Calculated properties

Compound & Symmetry & Case & Method & Lattice thermal conductivity within one 100 nm grain (a) [W/(m K)] & Lattice thermal conductivity within one 100 nm grain (b) [W/(m K)] & Lattice thermal conductivity within one 100 nm grain (c) [W/(m K)] \\
\hline
CrZn2MgN4 & Pmn21, #31 & temperature: 300 K & r2SCAN & 10 & 7.6 & 8.8 \\
AuRbTe & Pmma, #51 & temperature: 300 K & r²SCAN+rVV10 & 0.90 & 0.29 & 0.37 \\
Ba2Sn3S8 & C2/m & at 300 K & r²SCAN+rVV10 & 1.4 & 1.4 & 1.8 \\
ordered Ba0.5Sr0.5Fe2O4 & P-31m, #162 & temperature: 300 K & r²SCAN+U & 1.4 & 1.4 & 1.1 \\
double perovskite SmSr2SbO6 & - & temperature: 600 K & r2SCAN & 1.5 & 1.5 & 1.4 \\
BaInAlTe4 & P4/nbm & at 300 K & r²SCAN+rVV10 & 1.1 & 1.1 & 1.4 \\
gallium monophosphide & P42/mnm, #136 & temperature: 600 K & r2SCAN & 7.7 & 7.7 & 12 \\
Al2SeS2 & I41md, #109 & temperature: 300 K & r²SCAN+rVV10 & 2.8 & 2.8 & 2.4 \\
YCrB2O6 & R-3, #148 & temperature: 600 K & r²SCAN+U & 4.9 & 4.9 & 3.5 \\
WSe2 & P-6m2 & at 300 K & r²SCAN+rVV10 & 23 & 23 & 0.47 \\
TiCa3Sr3S8 & R-3m, #166 & temperature: 300 K & r²SCAN+rVV10 & 2.3 & 2.3 & 2.6 \\
calcium pyroniobate & P-1, #2 & temperature: 600 K & r2SCAN & 1.6 & 1.4 & 1.6 \\
Co2SeO3F2 & Pnma, #62 & temperature: 600 K & r²SCAN+U & 2.1 & 3.0 & 1.8 \\
Sr2CoSe3O9 & P-1, #2 & temperature: 300 K & r²SCAN+U & 1.1 & 1.1 & 1.3 \\
CdSb2 & I4122, #98 & temperature: 300 K & r²SCAN+rVV10 & 0.81 & 0.81 & 1.8 \\
ordered SrSe0.8S0.2 & I4/mmm, #139 & temperature: 300 K & r²SCAN+rVV10 & 7.4 & 7.4 & 4.4 \\